Computed values

crystal	symmetry	system	theory	remark	result
dissociation of adsorbed IrF2 into adsorbed IrF and F on Ir(100)	-	-	RPBE//rev-vdW-DF2	this method puts whole depositions too far uphill	reaction energy (each species adsorbed separately) -0.55 eV
Zr diffusion in bulk hcp Ru	-	-	DFT (PBEsol)	the same calculation in r2SCAN missed its lab check	energy of the substitutional Zr above the most stable state of Zr there 0.00 eV; energy of the pair of substitutional Zr and a vacancy on Ru sites above the most stable state of Zr there 2.60 eV
aqueous [Fe(C2H7O7P2)(H2O)5]⁺ ion	-	octahedral, quintet, ligand bound by 1 phosphoryl O, protonated at alcohol O and phosphoryl O ×3; ligand, in any protonation state: 1-hydroxyethane-1,1-diphosphonate	ωB97M-V/SMD//B3LYP-D4 with 12 explicit outer waters	-	total intrinsic atomic orbital charge on the outer waters 0.48 e
hexagonal germania	-	aluminum-fluorine pair (Al_Ge–F_O), charge -1, spin 1/2, about C1 symmetry	hybrid DFT (HSE06)	this charge is never the stable one	net spin on all the Al atoms 0.00 electrons; net spin on all the F atoms 0.12 electrons; net spin on all the Ge atoms 0.51 electrons; net spin on all the O atoms 0.37 electrons
β-Si3N4(0001) with 6.0 NH2 and 6.0 NH per nm²	-	C atom (in a molecule with no bond to the surface; bonded to O and 3 C; C-O 1.42 Å, C-C 1.53 Å) of intact adsorbed Hf(OtBu)4, coverage 0.67 per nm²	r2SCAN on r2SCAN+rVV10 geometries	-	Bader charge of C (ground state) 0.57 e; Bader charge of C (with the core hole, counting its charge) -0.52 e; adsorbate's gain of Bader electrons with the core hole (which overstates the charge transfer) 0.05
bilayer of α-In2Se3-type In2Te3 (fourfold side up) on α-In2Se3-type In2Te3 (fourfold side down) midway between AbBcA BaCcB and AbBcA CbAaC stacking	-	sites lettered from the bottom, anions in capitals	optB86b-vdW	not checked against measurements; a layer's own planes slip at some shifts, so it may keep its form only by symmetry; sensitive to the choice of valence shells	interlayer spacing between the facing atomic planes 3.158 Å
amorphous InGaZnO4 of low density (5.53 g/cm³)	-	O atom (bonded to 1 In and 3 Zn; 3.72 Å from the defect) at interstitial H (charge +1; as a hydroxyl; nearest metals Zn at 2.4 Å, Ga at 2.7 Å, Zn at 2.8 Å, Ga at 2.8 Å and Zn at 2.9 Å)	DFT (r2SCAN)	not checked against measurements; a learned potential made the glass; without the cell's charged background, about 0.2 eV higher per unit of positive charge; with the core hole its sign may differ	initial-state O 1s binding-energy shift (relative to its element's mean in the defect-free film) 0.69 eV; initial-state O 1s binding-energy shift (relative to the same atom without the defect) 0.27 eV
Ge in place of one Si atom 0.3 Å below the Si-terminated C49-TiSi2(021) surface	-	axes a < c < b	RPBE on rescaled rev-vdW-DF2 geometries	the same calculation in rev-vdW-DF2 missed its lab check on pure metals; the real surface would probably be partly covered by its own adatoms	substitution energy (Ge taken from solid Ge, Si returned to solid Si) -0.31 eV; segregation energy (from the like site 5.1 Å deep, negative if this site is favored) -0.66 eV
surface reaction CH3CH(ads) + O(ads) → CH3C(ads) + OH(ads) on Pt(111)	-	-	harmonic transition-state theory on optB88-vdW//rev-vdW-DF2	the same calculation in rev-vdW-DF2 missed its lab check on barriers; the path may rise further; only an estimate, as no saddle converged	log10 of the forward rate constant in s⁻¹ (200 °C, per site at unit coverages) 1.1; log10 of the forward rate constant in s⁻¹ (300 °C, per site at unit coverages) 3.1; log10 of the forward rate constant in s⁻¹ (400 °C, per site at unit coverages) 4.5; log10 of the backward rate constant in s⁻¹ (300 °C, per site at unit coverages) -3.7
zinc(II) oxide (ZnO)	P63mc, No. 186	wurtzite structure, in biaxial tension in (0001), equal strains in the plane, free along its normal	DFT (r2SCAN)	-	volume change (at 6.5% biaxial strain) 2.9 %; volume change (at 7% biaxial strain) -3.5 %; volume change (at 8% biaxial strain) -2.8 %
Rh(CH2CHCH)(CO)2 on Rh(100)	-	-	rev-vdW-DF2	-	shortest bond from adsorbate Rh to surface Rh 2.62 Å; shortest bond from adsorbate C to surface Rh 1.93 Å; longest Rh-C bond length within the adsorbate 2.11 Å; C-C bond length within the adsorbate 1.46 Å; C-O bond length within the adsorbate 1.18 Å
the gas-phase ligand exchange Ti(CH3CH(CH3)O)4 + Si2H6 → TiH(CH3CH(CH3)O)3 + CH3CH(CH3)OSiH2SiH3	-	-	PBE0-D3(BJ)//ωB97X-D3(BJ)	not checked against measurements; the saddle lies below the separated products	activation enthalpy at 298 K (from separated reactants, singlet path) 38.1 kJ/mol
tungsten(VI) oxide (WO3)	P21/c, No. 14	manganese interstitial, in the growth that favours it most, with chemical potentials relative to the elements of -2.4 eV for Mn	r2SCAN with HSE06 band edges	not converged with the cell's size; a lower state may be missing; not checked against measurements	formation energy with Fermi level at valence band top (charge +5) -9.28 eV
cubic indium(III) oxide	-	molybdenum-nitrogen pair (Mo_In–N_O), charge +1, C1 symmetry, local vibrational mode: the highest of 2, mainly a stretch of Mo-N	HSE06 at r2SCAN's lattice	its lab check passed, but had no case like this	harmonic wavenumber 912 cm-1
amorphous In-Zn oxide (In:Zn = 1:3)	-	O atom (bonded to 2 In and 2 Zn; 3.71 Å from the defect) at interstitial H (charge -1; as a hydroxyl; nearest metals Zn at 2.5 Å, Zn at 2.6 Å, Zn at 2.7 Å, Zn at 2.7 Å and In at 2.9 Å)	LAK on r2SCAN geometries	such values missed their lab check; a learned potential made the glass; it may ionize in a larger cell; metals trap two of the electrons, and in HSE06 such forms are almost never as stable as charge +1; includes a lasting rearrangement of the glass	quadrupole coupling C_Q of ¹⁷O -2.32 MHz
splitting of chemisorbed N(CH3)2 into adsorbed CH3NCH2 and a hydrogen adatom on Si-terminated Mo5Si3(110)	-	-	rev-vdW-DF2	this method missed its lab check	activation barrier from the adsorbed reactant 1.46 eV
SiH2Cl2 on NiSi(111) with mixed Ni/Si termination and a dmap precoverage of 1.9 per nm²	-	1.54 nm² cell, dmap: 1-dimethylamino-2-propoxide	RPBE//rev-vdW-DF2	the same calculation in rev-vdW-DF2 missed its lab check on clean surfaces; an adsorbed state may be short-lived; only a state on top of the layer, and a chemisorbed one may have been missed; the layer has a lower arrangement that the search missed	adsorption energy (negative if bound) 0.18 eV
molybdenum disilicide (MoSi2)	I4/mmm, No. 139	manganese on the silicon site	DFT (r2SCAN)	-	Bader charge of Mn 0.57 e; magnetic moment of Mn 3.73 μB; relaxation volume 3.5 Å³; shortest Mn-Si distance 2.56 Å; shortest Mn-Mo distance 2.66 Å
Ta₁/h-BN monolayer (single adatom)	-	-	r2SCAN+rVV10	this method missed its lab check on metal adatoms; functionals disagree on its spin	adsorption energy from the free atom (negative if bound) -0.804 eV
amorphous indium gallium zinc oxide with an atomic ratio of In:Ga:Zn = 10:1:1	-	O atom (bonded to 2 In and 1 Ga; to 2 In, 1 Ga and 1 Zn without the defect; 3.19 Å from the defect) at interstitial H (charge +1; as a hydroxyl; nearest metals In at 2.7 Å, In at 2.7 Å, In at 2.9 Å, Zn at 3.1 Å and In at 3.1 Å)	DFT (r2SCAN)	such values missed their lab check; a learned potential made the glass	quadrupole coupling C_Q of ¹⁷O 4.31 MHz; field-gradient asymmetry η 0.77
wz-Zn0.67Mg0.33O with Si and compensating vacancies on 2.08% and 2.08% of the cation lattice sites, respectively	-	stress-free, one quasi-random Zn30Mg16SiO48 cell	DFT (PBEsol)	not checked against measurements	electromechanical coupling kt² 12.0 %
gallium on the hafnium site near the interface of a-HfO2 on a-InGaZn4O7	-	1.2 Å into the amorphous HfO2 from interface 2, at a site bonded to 6 O	HISS	one site in one model; shallow levels aren't counted	stable charge with the Fermi level at the VBM of amorphous InGaZn4O7 1 e; stable charge with the Fermi level at the CBM of amorphous InGaZn4O7 -1 e
zinc-blende aluminum arsenide	-	lanthanum-vacancy pair (La_Al–V_Al), in the lowest form on its migration path	DFT (PBEsol)	not checked against measurements	relaxation volume (charge -3, Fermi level at the valence band top) 1.8 Å³; relaxation volume (charge -3, Fermi level at the conduction band bottom) 13.0 Å³
hydroxylated MgO(111), with 13.1 bridging OH per nm²	-	band of the C-H stretch of CH3 bonded to N (mixed with the antisymmetric C-H stretch of CH3 bonded to N; the 2nd highest in wavenumber of 3 such; 5 modes per cell) at the reacting site after the step O-H* + Hf(NMe2)4 → O-Hf(NMe2)3* + HNMe2, 0.9 nm² cell	r2SCAN+rVV10	such values missed their lab check in r2SCAN+rVV10; the product may have lower forms	harmonic wavenumber (intensity-weighted mean) 2935 cm-1; anharmonic wavenumber (Morse estimate) 2804 cm-1; harmonic wavenumber with D in place of H 2165 cm-1